Calculated properties

Calculations on AgF3 (space group P6322) (on the lattice of CuF3) with HISS yield a calculated electronic band gap of 0.00 eV.
With PBEsol+DMFT, we obtain for As2CaMn2 (space group P-3m1) (remark: not the ground state) a maximum long-time d-shell magnetic moment in the paramagnetic phase of 4.056 Bohr magnetons and a largest instantaneous d-shell magnetic moment of 4.135 Bohr magnetons.
With HSE06+D3(BJ), we obtain for Hf2PtTe6 (space group P-3m1) an E_form of -0.82 eV atom⁻¹.
Calculations on AsB6N2P2Sb (space group P1) with DFT (LDA) yield a reciprocal of the direction-averaged inverse hole effective mass of 0.445 mₑ.
With PET-MAD-S 1.6 (machine-learned potential), we obtain for AgF6Se (space group Fm-3m) (remark: without LO-TO splitting) an ω_max(Γ) of 444 cm^-1.
With PET-OMat-S (machine-learned potential), we obtain for Pt2B (space group P63/mmc) (+2.25% shear strain between [0001] and [11-20]) a minimum optical phonon frequency ω_min at the Γ point (imaginary modes negative) of 15.73 cm^-1.
Calculations on Al2CO (space group P-4m2) (+4.5% biaxial strain in the (001) plane) with DFT (r2SCAN) yield a calculated E_g (direct) of 2.224 eV.
Calculations on IrMgRuSn (space group F-43m) with hybrid DFT (HSE06) yield a C44 of 121.5 GPa, a polycrystalline Poisson's ratio ν (Hill average) of 0.257, a longitudinal wave velocity of the polycrystalline aggregate of 5.395 km s⁻¹, a transverse sound velocity v_t of the polycrystalline aggregate of 3.084 km s⁻¹ and a Debye temperature from elastic wave velocities of 410.2 K.
Calculations on C2NV3 (space group Immm) (+0.5% biaxial strain in the (001) plane) with DFT-PBEsol yield a density of states within about 0.2 eV of the Fermi energy of 0.615 states/eV per atom, a strain energy E_s of 0.887 meV atom⁻¹ and a half-trace of the in-plane stress tensor (compression negative) of 3.328 GPa.
Calculations on CaRhO6Cl (space group P312) with PBEsol+DMFT yield a calculated electronic band gap of 2.23 eV.
With DFT (r2SCAN), we obtain for V3Mo3Au2 (space group R32) (on the lattice of V3Mo3Ni2) (remark: without LO-TO splitting) an ω_max(Γ) of 333 cm^-1.
With DFT (r2SCAN), we obtain for Ga4InMgO8 (space group F-43m) a volume of 11.2 Å³ per atom.
Calculations on CLaO (space group C2/m) with hybrid DFT (HSE06) yield a calculated electronic band gap of 4.50 eV.
Calculations on B19 PdTi (space group Pmma) with DFT (r2SCAN) yield a density of states within about 0.2 eV of the Fermi energy of 1.034 states/eV per atom and a Fermi-surface average of v_F of 3.186 10⁵ m/s.
With CAM-B3LYP, we obtain for AuBa2NaO4 (space group P4/mmm) a calculated electronic band gap of 6.04 eV.
Calculations on BaBiIn (space group P3m1) with rSCAN yield a volume of 38.3 Å³ per atom.
Calculations on CdScZnZr (space group I4/mmm) with DFT (r2SCAN) yield a density of states within about 0.2 eV of the Fermi energy of 0.867 states/eV per atom.
Calculations on BiCa2O6Sb (space group R-3) (at 2 GPa) with DFT (r2SCAN) yield a minimum optical phonon frequency ω_min at the Γ point (imaginary modes negative) of 126.0 cm^-1, a relative permittivity ε_r (electronic contribution, averaged over directions) of 4.491, a polarization-averaged long-wavelength refractive index of 2.119 and a linear birefringence (e-ray index minus o-ray index) of -0.104.
With DFT (r2SCAN), we obtain for AsGa3InSb3 (space group Cm) a minimum optical phonon frequency ω_min at the Γ point (imaginary modes negative) of 35.49 cm^-1.
Calculations on Au2PdZn (space group I-4m2) with HSEsol yield a calculated electronic band gap of 0.00 eV.
With rVV10, we obtain for Bi3ScSe2Te4 (space group Pm) a volume of 32.8 Å³ per atom.
Calculations on AgNi2Sn (space group P63/mmc) with DFT-PBEsol yield an E_form of -0.03 eV atom⁻¹.
Calculations on AlMoNbW (space group P4mm) with DFT-PBEsol (remark: doubtful) yield a Fermi-surface average of v_F of 2.828 10⁵ m/s.
With DD-r2SCANH, we obtain for Mo4SSe5Te2 (space group P1) a calculated E_g (direct) of 1.591 eV.
With DFT-PBEsol, we obtain for MnIn2 (space group P4/mmm) a density of states within about 0.4 eV of the Fermi energy of 0.640 states/eV per atom, a spin polarisation near the Fermi level of -21.23 %, a Γ-point frequency of the computational cell's topmost phonon branch of 253.0 cm^-1 and a maximum spin magnetic moment on a single atom of 2.365 Bohr magnetons.
With DFT (r2SCAN), we obtain for AgIrPt2 (space group Pmmm) an electron-phonon coupling parameter of 0.488 and an electron mean free path at 300 K of 4.749 nm.
With SOGGA11, we obtain for FH2MgRb (space group P4/mmm) (remark: without LO-TO splitting) an ω_max(Γ) of 815 cm^-1.
With DFT-PBEsol, we obtain for Cu2FePt (space group P4mm) a volume of 12.4 Å³ per atom.
Calculations on InN4Sc2Y (space group Pmmm) with DFT (r2SCAN) (remark: doubtful) yield a reciprocal of the direction-averaged inverse hole effective mass of 0.592 mₑ.
With MACE-MPA-0 (machine-learned potential), we obtain for Cl4Cs2O2Ru (space group I4/mmm) a C44 of 5.14 GPa, a polycrystalline Poisson's ratio ν (Hill average) of 0.298, a longitudinal wave velocity of the polycrystalline aggregate of 2.472 km s⁻¹, a transverse sound velocity v_t of the polycrystalline aggregate of 1.326 km s⁻¹ and a Debye temperature from elastic wave velocities of 137.0 K.
With DFT (LDA), we obtain for AuNbTi (space group P4/nmm) (+1.6% uniaxial strain along [100]) a density of states within about 0.2 eV of the Fermi energy of 0.924 states/eV per atom.
With r2SCAN+rVV10, we obtain for Co2Ru3W (space group P-6m2) a net magnetic moment μ of 0.62 Bohr magnetons per atom.